First-principles data

| Crystal | Space group | Case | Theory | Remark | Result |
|---|---|---|---|---|---|
| amorphous InGaZnO_x (In/Ga/Zn molar ratio 1/2/1) | - | O atom (bonded to 1 Ga and 2 Zn; 2.12 Å from the defect) at an O vacancy (charge +2; the missing O was bonded to 1 In and 2 Ga; nearest metals In at 1.8 Å, Ga at 2.1 Å, Ga at 2.9 Å, Zn at 3.2 Å and Ga at 3.3 Å) | r2SCAN | not checked against measurements; a learned potential made the glass; without the cell's charged background, about 0.2 eV higher per unit of positive charge; with the core hole its sign may differ | initial-state O 1s binding energy relative to the average for oxygen in the defect-free film 0.29 eV; O 1s BE shift (initial state only, same atom, defective minus pristine) 0.69 eV |
| non-crystalline Ga2O3 | - | O atom (bonded to 3 Ga; to 4 Ga without the defect; 2.54 Å from the defect) at an O vacancy (charge 0; the missing O was bonded to 3 Ga; nearest metals Ga at 1.5 Å, Ga at 1.6 Å, Ga at 2.2 Å, Ga at 3.4 Å and Ga at 3.5 Å) | r2SCAN | such values missed their lab check; a learned potential made the glass | ¹⁷O quadrupolar coupling constant C_Q 4.90 MHz; η (EFG) 0.76 |
| I_Pt defect 4.0 Å beneath the Si-terminated (011) surface of PtSi | - | axes b < a < c | r2SCAN+rVV10 on rescaled rev-vdW-DF2 geometries | the same calculation in rev-vdW-DF2 missed its lab check on pure metals; a whole plane shifted sideways, so it may depend on the slab's size; metastable, as a structure with a displaced host atom lies over 1 eV lower | formation energy of substitutional I on the Pt site relative to HI(g) − 1/2 H2(g) and Pt(s) 6.41 eV |
| Sn-doped InP (F-43m, 7.3×10²⁰ cm⁻³, 3.7% of In sites substituted) | - | periodic array of neutral dopants, at the undoped r2SCAN+rVV10 lattice, site symmetry -43m | r2SCAN | not checked against measurements | mean nearest-neighbour distance of tin 2.576 angstrom; displacement Δr of Sn relative to the host lattice site 0.00 angstrom; average nearest-neighbor distance of the replaced atom in the undoped crystal 2.549 angstrom |
| gaseous TiCpH(NMe2)2 | - | - | PBE0-D3(BJ) | - | q_Bader(Ti), central atom 1.94 e |
| gas-phase reaction SiHMe(OEt)2 → SiHMe(OH)(OEt) + C2H4 | - | - | CCSD(T)//PBE0-D3(BJ) | not checked against measurements | Δ‡H at 298 K (one step) 266.1 kJ mol⁻¹ |
| amorphous InGaZnO_x (In/Ga/Zn molar ratio 3/1/1) | - | O atom (bonded to 4 In; 3.81 Å from the defect) at an O vacancy (charge +2; the missing O was bonded to 2 In, 1 Ga and 1 Zn; nearest metals Zn at 2.1 Å, In at 2.4 Å, Ga at 2.5 Å, In at 2.7 Å and Zn at 3.3 Å) | LAK on r2SCAN geometries | such values missed their lab check; a learned potential made the glass; includes a lasting rearrangement of the glass | ¹⁷O quadrupolar coupling constant C_Q -2.01 MHz |
| Al | Fm-3m | in tension along [100], other stresses relaxed | r2SCAN | - | elastic strain energy per atom under a tensile strain of 15% 89.7 meV atom⁻¹; elastic strain energy per atom under a tensile strain of 17.5% 116.9 meV atom⁻¹ |
| InAs(110) (clean surface) | - | surface In atom (bonded to 3 As; 0.7 Å below the surface's top heavy atom; one of 6 alike) | r2SCAN+rVV10 | - | r(In-As) 2.61 angstrom |
| bond-breaking step RuO2* → RuO* + O* on carbon-precovered ruthenium (0001), 3.9 C nm⁻² | - | 1.02 nm² cell | optB88-vdW//rev-vdW-DF2 | the same calculation in rev-vdW-DF2 missed its lab check on clean surfaces' barriers; the search may have missed a lower arrangement of the layer; the clean surface was searched harder than the layer | TS energy shift, covered minus clean surface, gas-referenced 0.55 eV |
| Zn on the Al site at the 180° domain boundary on the (21-30) plane in wurtzite AlN | - | an IDB* with a kink every 2½ cells, whose step moves those kinks, charge -1, one defect per 82 Å² of wall | PBEsol on r2SCAN+rVV10 geometries | not checked against measurements | energy barrier for moving the defect-free domain wall over the same wall area 0.940 eV |
| the gas-phase reaction TaCl4(NHEt) → TaHCl4 + HN=CHMe | - | - | CCSD(T)//PBE0-D3(BJ) | not checked against measurements | enthalpy of reaction at 298 K 206.5 kJ mol⁻¹ |